Compound & System & Functional & Remark & Result \\
\hline
NaTaO$_3$ with the perovskite structure & pseudomorphic (110) layer, equibiaxial strain 0%, crystal symmetry P-1 & DFT (PBEsol) & not checked against measurements & lowest zone-center optical phonon (20-atom cell, no LO-TO splitting) 59 cm-1; highest zone-center optical phonon (20-atom cell, no LO-TO splitting) 938 cm-1 \\
(In, F) co-substituted perovskite BaTiO$_3$ (1 In on Ti sites and 1 F on O sites per 8 formula units) & lowest in energy of the arrangements tried, cell shape and volume relaxed, space group P1 & DFT (PBEsol) & not checked against measurements & lowest zone-center optical phonon (40-atom cell, no LO-TO splitting) 92 cm-1; highest zone-center optical phonon (40-atom cell, no LO-TO splitting) 783 cm-1 \\
LaLuO$_3$ with the perovskite structure & (110) epilayer, -2% equibiaxial strain, Pnma & DFT (PBEsol) & not checked against measurements & lowest zone-center optical phonon (20-atom cell, no LO-TO splitting) 77 cm-1; highest zone-center optical phonon (20-atom cell, no LO-TO splitting) 648 cm-1 \\
Na-substituted SrZrO$_3$ perovskite (2 Na replacing Sr, 1 O vacancy, 8-f.u. cell) & most stable of the arrangements considered, mechanically free, symmetry Pm & DFT (PBEsol) & not checked against measurements & lowest zone-center optical phonon (39-atom cell, no LO-TO splitting) 56 cm-1; highest zone-center optical phonon (39-atom cell, no LO-TO splitting) 832 cm-1 \\
(001)-oriented SrTiO$_3$/SrHfO$_3$ perovskite superlattice & 2 and 2 cation planes in turn, stress-free, space group Pmc21 & DFT (PBEsol) & not checked against measurements & lowest zone-center optical phonon (80-atom cell, no LO-TO splitting) 64 cm-1; highest zone-center optical phonon (80-atom cell, no LO-TO splitting) 829 cm-1 \\
Er-substituted SrHfO$_3$ perovskite (2 Er replacing Hf, 1 O vacancy, 8-f.u. cell) & most stable of the arrangements considered, mechanically free, symmetry Pm & DFT (PBEsol) & not checked against measurements & lowest zone-center optical phonon (39-atom cell, no LO-TO splitting) 36 cm-1; highest zone-center optical phonon (39-atom cell, no LO-TO splitting) 792 cm-1 \\
perovskite SrHfO$_3$:Cd (1 Cd_Sr per 8 f.u.) & fully relaxed, space group P-4m2 & DFT (PBEsol) & not checked against measurements & lowest zone-center optical phonon (40-atom cell, no LO-TO splitting) 42 cm-1; highest zone-center optical phonon (40-atom cell, no LO-TO splitting) 811 cm-1 \\
(110)-oriented CaTiO$_3$/CaHfO$_3$ perovskite superlattice & 1/1 cation-plane stacking, zero stress, P21/c symmetry & DFT (PBEsol) & not checked against measurements & lowest zone-center optical phonon (40-atom cell, no LO-TO splitting) 81 cm-1; highest zone-center optical phonon (40-atom cell, no LO-TO splitting) 800 cm-1 \\
In-substituted SrZrO$_3$ perovskite (2 In replacing Zr, 1 O vacancy, 8-f.u. cell) & most stable of the arrangements considered, mechanically free, symmetry Pm & DFT (PBEsol) & not checked against measurements & lowest zone-center optical phonon (39-atom cell, no LO-TO splitting) 62 cm-1; highest zone-center optical phonon (39-atom cell, no LO-TO splitting) 764 cm-1 \\
rutile TiO2 with 2 Ga for Ti and 1 W for Ti in 16 formula units & lowest arrangement found, stress-free, space group Fmm2 & DFT (PBEsol) & not checked against measurements & lowest zone-center optical phonon (48-atom cell, no LO-TO splitting) 30 cm-1; highest zone-center optical phonon (48-atom cell, no LO-TO splitting) 848 cm-1 \\
rock-salt MgO with 1 B for Mg and 1 N for O in 16 formula units & lowest arrangement found, stress-free, space group Cm & DFT (PBEsol) & not checked against measurements & lowest zone-center optical phonon (32-atom cell, no LO-TO splitting) 198 cm-1; highest zone-center optical phonon (32-atom cell, no LO-TO splitting) 1206 cm-1 \\
rocksalt MgO with 4 Mg replaced by Zn in a supercell of 16 formula units & one quasi-random cell, stress-free, space group Fmm2 & DFT (PBEsol) & not checked against measurements & lowest zone-center optical phonon (32-atom cell, no LO-TO splitting) 146 cm-1; highest zone-center optical phonon (32-atom cell, no LO-TO splitting) 563 cm-1 \\